Computed values

formula, space group, method, average electron effective mass [mₑ]
Li2SrCaAs2, P-3m1, r²SCAN, 0.46